β-Si3N4, N-site vacancy, charge +2, spin 1/2, on the N site with 3 Si at a mean 1.73 Å, about Cs symmetry, nucleus: Si with 4 N at 1.72 to 1.76 Å, 2.96 Å from the atom with the most spin, mean of 4 alike | DD-PBE0 on HSE06 geometries (remark: this charge is never the stable one) | net spin on the atom (in its Voronoi cell) 0.002 electrons
In-Ga-Zn oxide (amorphous, 1:1:4 metal atomic ratio), O atom (of a hydroxyl; neighbours Zn at 2.01 Å (which has 4 O), Zn at 2.02 Å (4 O), Zn at 2.17 Å (4 O); H at 0.974 Å; 0.97 Å from the defect) at an O vacancy holding two H (charge +2; as one H on metal and a hydroxyl; the missing O was bonded to 1 Ga and 2 Zn; nearest metals Ga at 1.8 Å, Zn at 1.9 Å, Zn at 2.9 Å, Ga at 3.3 Å and Zn at 3.4 Å) | LAK ΔSCF on r²SCAN geometries (remark: a learned potential made the glass; without the cell's charged background, about 0.2 eV higher per unit of positive charge) | core-level O 1s binding-energy shift (relative to its element's mean in the defect-free film) 1.88 eV
H-terminated Si(100)-(2×1), one H per surface dimer atom, reaction Mo(C6H6)2 → Mo(C6H6)* + C6H6, in-plane cell area 1.18 nm², pressure of the gas 10 Pa | transition-state theory on HSE06-D3(BJ)//r²SCAN+rVV10 (remark: r2SCAN+rVV10 missed its lab check on sticking probabilities; a lower path may exist; a structure isn't fully relaxed; other bonds change too; the saddle covers only part of the step) | log10 of the net rate per site in s⁻¹, ignoring competing reactions (150 °C) -13.0 | log10 of the net rate per site in s⁻¹, ignoring competing reactions (250 °C) -10.4 | log10 of the net rate per site in s⁻¹, ignoring competing reactions (350 °C) -8.6 | log10 of the net rate per site in s⁻¹, ignoring competing reactions (450 °C) -7.2
perovskite SrTiO3 with 1 Ba for Sr in 4 formula units, stress-free, space group Pm, pseudocubic axes a ≤ b ≤ c | r²SCAN+rVV10 (remark: not checked against measurements; a lower form of the perovskite cell exists) | lattice constant a 3.917 Å | lattice constant b 3.928 Å | lattice constant c 3.928 Å | volume per formula unit 60.43 Å³ | mean bond angle at the anions that join octahedra 175.4 degrees | largest deviation of a cell angle from 90° 0.1 degrees
amorphous form of InGaZnO4, In atom (neighbours O at 2.10, 2.10, 2.12, 2.15 and 2.18 Å; nearest metal In at 3.19 Å; 4.06 Å from the defect) at interstitial H (charge 0; as H on metal; nearest metals Zn at 2.0 Å, Ga at 2.5 Å, Zn at 2.6 Å, Ga at 2.8 Å and Ga at 3.2 Å) | r²SCAN (remark: a learned potential made the glass; the structure isn't a minimum in HSE06; this form is never the stable one in HSE06) | net s spin on the atom (in its PAW sphere) 0.002 electrons | net p spin on the atom (in its PAW sphere) 0.004 electrons | net d spin on the atom (in its PAW sphere) 0.003 electrons
reaction Cu(acac)2* → Cu(CH3C(O)CHC(CH2)O)(acac)* + H* on Al-terminated θ-CuAl2(001) precovered with 5.5 C2H5 per nm², 1.83 nm² cell, acac: acetylacetonate | harmonic transition-state theory on rev-vdW-DF2 (remark: this method missed its lab check on clean surfaces' barriers; the surface itself rearranges; the layer rearranges into a higher form than its reference, and a lower one may exist; may be too fast, as any rise to the separated fragments isn't counted) | log10 of the reaction probability per collision from the gas (300 °C, if the layer doesn't block it) -11.8
decomposition of adsorbed Ti(C6H6)(NH3) to adsorbed Ti(NH3) and adsorbed C6H6 on N/Ti-terminated TiN(100) | r²SCAN+rVV10//rev-vdW-DF2 (remark: the same calculation in rev-vdW-DF2 missed its lab check; the top lies below the separated reactants or products) | activation barrier from the adsorbed reactant 1.70 eV
sinoite (Si2N2O), substitutional F on the O site paired with a Si-site vacancy, charge -2, spin 1/2, about C1 symmetry, nucleus: N with 3 Si at 1.72 to 1.76 Å, 2.63 Å from the atom with the most spin | HSE | net p spin on the atom (in its PAW sphere) 0.034 electrons
gaseous AlF2(OMe2), name: (dimethyl ether)difluoroaluminium | ωB97M-V//ωB97X-D3(BJ) (remark: not checked against measurements) | adiabatic ionization energy 5.89 eV
amorphous In-Ga-Zn oxide (In:Ga:Zn = 2:1:1), In atom (neighbours O at 2.05, 2.13, 2.26, 2.28 and 2.40 Å; H at 1.83 Å; nearest metal Ga at 3.05 Å; 1.83 Å from the defect) at an O vacancy holding one H (charge +1; as H on metal; the missing O was bonded to 3 In and 1 Zn; nearest metals In at 1.9 Å, In at 2.2 Å, In at 2.3 Å, Ga at 3.5 Å and Zn at 3.5 Å) | LAK ΔSCF on r²SCAN geometries (remark: not checked against measurements; a learned potential made the glass; includes a lasting rearrangement of the glass; without the cell's charged background, about 0.2 eV higher per unit of positive charge) | core-level In 3d binding-energy shift (relative to its element's mean in the defect-free film) 0.19 eV
decomposition of adsorbed SiH2N(C(CH3)(NCH3))(CH3) to adsorbed N,N'-dimethylacetamidinate and adsorbed SiH2 over Si-terminated NiSi2(111), Me-amd: N,N'-dimethylacetamidinate | r²SCAN+rVV10//rev-vdW-DF2 (remark: the same calculation in rev-vdW-DF2 missed its lab check) | activation barrier from the adsorbed reactant 0.77 eV
elementary step BI3* → BI2* + I* on B-covered Mo(110) with 23.2 preadsorbed B atoms per nm², 1.12 nm² of surface per periodic cell | rev-vdW-DF2 (remark: this method missed its lab check on clean surfaces' barriers; an adsorbed state may be short-lived) | activation barrier from the adsorbed reactant 0.06 eV
rutile SnO2 (space group P4_2/mnm, no. 136), substitutional Ni on the Sn site, neutral charge state | HSE | distance from Ni to O (the 4 nearest O) 1.92 Å | stretching force constant between Ni and O (the 4 nearest O) 4.9 eV/Å² | distance from Ni to O (the 5th to 6th nearest O) 1.93 Å | stretching force constant between Ni and O (the 5th to 6th nearest O) 3.7 eV/Å²
molybdenum incorporated at one Si lattice site 3.1 Å beneath the PtSi(011) surface (Si-terminated), off-site relaxation of Mo, indices for a cell with b < a < c | BEEF-vdW on rescaled rev-vdW-DF2 geometries (remark: the same calculation in rev-vdW-DF2 missed its lab check on pure metals; a host atom moved far off its site) | substitution energy (Mo taken from solid Mo, Si returned to solid Si) 2.15 eV | segregation energy (from the like site 5.1 Å deep, negative if this site is favored) -0.91 eV
an extra Ge atom in amorphous Si3N4, charge +1, Fermi level at mid-gap, mean over cells' lowest sites | r²SCAN (remark: not checked against measurements; a learned potential made the glass; the guest binds to a flaw of the glass in some cells; charge or spin leaves the guest in some cells) | solution energy (against bulk Ge) 2.66 eV | solution energy (against a free Ge atom) -1.22 eV
gaseous SnMeI, name: iodo(methyl)tin | ωB97X-D3(BJ) | Sn-C distance 2.168 Å | Sn-I distance 2.685 Å | C-Sn-I angle 94 degrees
missing O atom with H added, near the boundary of amorphous Al2O3 on amorphous SiO2, 0.6 Å into the a-Al2O3 from interface 1 | HISS (remark: one site in one model; a lower structure may be missing; includes a wider rearrangement of the stack; not checked against measurements) | passivation reaction energy (negative if exothermic) exchanging atoms with H2 molecules (Fermi level at mid-gap of amorphous Al2O3) -2.24 eV
the reaction Al(CH3CH(CH2)CH3)F* → AlF* + CH3CH(CH2)CH3* on Al-terminated RuAl(100) | harmonic transition-state theory on RPBE//rev-vdW-DF2 | log10 of the forward rate constant in s⁻¹ (200 °C) 3.6 | log10 of the forward rate constant in s⁻¹ (300 °C) 5.2 | log10 of the forward rate constant in s⁻¹ (400 °C) 6.3 | log10 of the backward rate constant in s⁻¹ (300 °C, per site at unit coverages) 7.4
hydroxylated (-111) surface of monoclinic ZrO2, with 4.5 bridging OH groups per nm², MoCl5 adsorbed on a full inhibitor layer of aniline (bound by aniline + OH* → C6H6N* + H2O; 2.3 per nm²), in-plane cell area 1.33 nm², pressure of the gas 10 Pa | transition-state theory on rev-vdW-DF2//r²SCAN+rVV10 (remark: not checked against measurements; with estimated vibrations) | log10 of the equilibrium fractional coverage by the intact molecule, ignoring reactions (400 °C) -2.5
HfF4 on amorphous SiO2 with 4.1 Si-CH3 groups/nm², coverage 0.69 × 10¹⁴ cm⁻², molecular state | rev-vdW-DF2//r²SCAN+rVV10 (remark: not checked against measurements; one small patch, and a learned potential made the glass) | adsorption energy (negative if bound) -0.72 eV
zinc-blende GaSb (space group F-43m, no. 216), substitutional As on the Ga site | r²SCAN+rVV10 with HSE06 band edges (remark: an unsure finite-size correction; unreliable, as a larger cell changes the relaxation energy greatly) | mean phonon energy (electron capture at charge +1) 19 meV
MgO (space group Fm-3m), Bi on Mg's site, charge +1, no free-carrier scattering, 1e20 defects/cm³, 300 K, relaxation-time approximation | PBEsol (partly with r²SCAN force constants) + T-matrix and Boltzmann transport (remark: the same calculation in r2SCAN missed its lab check on dopants that give free carriers; the defect's scattering is probably a little low) | phonon frequency (below which 50% of the heat is carried) 6.6 THz | phonon mean free path (below which 50% of the heat is carried) 17 nm
Al2O3/SiO2/Si(001), mean line of the regular Si atoms inside the amorphous SiO2 on the channel's lower face in a stack | r²SCAN ΔSCF on HSE06 geometries (remark: one small model of the interface; the frozen core made Si's shifts 12% too large in test molecules; includes this model's interface dipole) | core-level Si 2p binding-energy shift (relative to the mean line inside the Si) 3.76 eV
H-terminated Si0.5Ge0.5(100)-(2×1) with one H per dimer atom, reaction Si-H* + HfCl4 → Si-HfCl3* + HCl (ligand exchange on a hydrogen-ended surface), cell cross-section 1.22 nm² parallel to the surface | HSE06-D3(BJ)//r²SCAN+rVV10 (remark: not checked against measurements; one random arrangement of the alloy) | adsorption energy before reaction (negative if bound) -0.69 eV | reaction energy (from the separated reactants to the separated products) 1.09 eV | reaction energy (from the separated reactants to the adsorbed products, before desorption) 0.68 eV | desorption energy of the gaseous product 0.41 eV
rhodium (211) surface with adsorbed CH3O, 1.07 nm² of surface per periodic cell | RPBE//rev-vdW-DF2 (remark: the surface itself rearranges; lies above a mixture of thinner and denser layers in rev-vdW-DF2) | mean formation energy per adsorbate (11.2 per nm², against CH4(g), H2O(g) and H2(g)) 2.44 eV
solid Co(C14H20Si2) (C14H20Si2 has SMILES C[Si](C)(c1ccc[cH-]1)[Si](C)(C)[c-]1cccc1), molecular solid, SG P21, 2 f.u./primitive cell | rev-vdW-DF2 | density 1.409 g/cm³ | lattice constant along the unique axis 10.221 Å
a-In-Zn-O (cation ratio In:Zn = 5:1), In atom (bonded to 5 O at 2.08 to 2.25 Å), pristine structure from quench run 1 | HSE06 on r²SCAN geometries (remark: such values missed their lab check, which had only other elements; a learned potential made the glass; the sign means little, as η is near 1) | quadrupole coupling C_Q of ¹¹⁵In 140 MHz
a shorted capacitor of polar (Pca21) ZrO2 (001) between Zr(0001) electrodes, 8 cation planes thick, hcp Zr strained to fit the film, abrupt single-domain model, polarization counted from cubic fluorite | TASK on r²SCAN+rVV10 geometries (remark: not checked against measurements; the electrode is strained by up to 6.2%; an electrode reconstructed) | out-of-plane electric field in the film (negative if it opposes the polarization) 0.8 MV/cm
Ag6/Cu(100), no reaction with the surface | RPBE (remark: the same calculation in r2SCAN+rVV10 missed its lab check; a larger cell may hold a lower, longer shape) | energy of the heaped or upright form less the flat-lying form 0.47 eV
Si4O5N2/Si(001) interface, N atom (bonded to 1 H at 1.03 Å and 3 Si at 1.78 to 1.84 Å; bonded to the added H; 4.0 Å into the amorphous Si4O5N2 from the interface) at interstitial H (charge +1; 4.9 Å into the amorphous Si4O5N2 from the interface) in a stack | HSE06 ΔSCF (remark: atoms' shifts narrowly missed their lab check; one small model of the interface) | core-level N 1s binding-energy shift (relative to the mean line inside the amorphous Si4O5N2 without the defect) 3.30 eV
cubic diamond (C), Nb substitutional, defect charge +1, Nb in a relaxed off-site position, scattering by free carriers excluded, 1e20 defects per cm³ | r²SCAN + T-matrix and Boltzmann transport (remark: this method missed its lab check on dopants that give free carriers) | mean phonon-defect scattering rate (4 THz) 4.0 ns⁻¹ | mean phonon-defect scattering rate (6 THz) 90 ns⁻¹ | mean phonon-defect scattering rate (8 THz) 720 ns⁻¹ | mean phonon-defect scattering rate (12 THz) 100 ns⁻¹ | mean phonon-defect scattering rate (16 THz) 160 ns⁻¹ | mean phonon-defect scattering rate (24 THz) 170 ns⁻¹
wurtzite AlN with In on 25% of the cation sites, stress-free, one quasi-random Al36In12N48 cell, uniform polarization reversal through the layered hexagonal structure | r²SCAN+rVV10 | volume per cation site (at the transition state) 21.95 Å³ | c/a ratio (at the transition state) 1.301 | theoretical band gap (at the transition state) 2.26 eV